Computed values

Calculations on Ti6ZnSn (P-6m2) with r²SCAN yield a mean atoms-in-molecules (AIM) basin volume for Ti of 14.7 Å^3, a mean atoms-in-molecules (AIM) basin volume for Zn of 20.8 Å^3 and a mean atoms-in-molecules (AIM) basin volume for Sn of 28.1 Å^3. With r2SCAN+rVV10, we obtain for the 119Sn Mössbauer spectrum of RbTiSn2Cl8 (P-1) an isomer shift (IS) at the Sn site relative to CaSnO3 or SnO2 of 4.01 mm/s, a quadrupole splitting ΔE_Q of Sn of 0.85 mm/s, a principal EFG component V_zz at the Sn site of -10.3 ×10²¹ V/m² and a η of the EFG at Sn of 0.13.